formula	symmetry	theory	result
Lu15ScO24	C2	r²SCAN	Vzz(Sc) -2.10 ×10²¹ V/m²; EFG asymmetry parameter η at the Sc site 0.35; Sc quadrupolar coupling constant CQ (absolute value) 11.2 MHz; highest-frequency Sc NQR line 2.37 MHz
SrCuS2	P4/nmm	r²SCAN	Cu quadrupolar coupling constant CQ (absolute value) 39.1 MHz; highest-frequency Cu NQR line 19.5 MHz
Ti6CuAl	P-6m2	r²SCAN	formation energy -0.12 eV atom⁻¹
V2Fe3Zn2	Cmmm	r²SCAN	minimum V–Fe interatomic distance 2.48 Å; Zn–Zn nearest-neighbor distance 2.54 Å
K2UI5	Pnma	r²SCAN+U shifted to the HSE06 gap	photon energy hν at the 1 per micron onset of direct absorption 2.93 eV; calculated optical absorption onset relative to Eg 0.06 eV; photon energy hν at the 10 per micron onset of direct absorption 3.43 eV; absorption coefficient at 589 nm from direct transitions 0.00 per μm; ideal solar cell efficiency for a 0.5 μm thick absorber with direct absorption only 4.9 %
TaWMn4	P-3m1	r²SCAN	worst-axis ρ0λ 32.5 ×10⁻¹⁶ Ω m²
Cu3GeF8	C222	r²SCAN	crystallographic density Dx 4.27 g/cm³
C8H8Br2N2O3	Cc	r²SCAN+rVV10	K/G 2.24; P-wave velocity VP 3.24 km s⁻¹; shear sound velocity 1.72 km s⁻¹; average speed of sound 1.92 km s⁻¹; Debye temperature 258 K; theoretical minimum κL 0.76 W/mK
HoZnIn	P63/mmc	r²SCAN	worst-axis ρ0λ 24.7 ×10⁻¹⁶ Ω m²
BaSn4Te5	Immm	r²SCAN+rVV10	calculated band-gap energy 0.56 eV
LaYRh4Sn2	P-6m2	r²SCAN	La 5d partial density of states at the Fermi level per eV per La atom 0.55; La 4f partial density of states at the Fermi level per eV per La atom 0.053; Y 4d partial density of states at the Fermi level per eV per Y atom 0.53; Rh 4d partial density of states at the Fermi level per eV per Rh atom 0.39; Sn 5s partial density of states at the Fermi level per eV per Sn atom 0.030; Sn 5p partial density of states at the Fermi level per eV per Sn atom 0.42
ordered BeSe0.5S0.5	P-4m2	r²SCAN + spin-orbit coupling	spin-orbit split-off energy 0.29 eV; spin-orbit-induced spin splitting in the valence band 0.00 meV; conduction-band spin splitting Δc 0.00 meV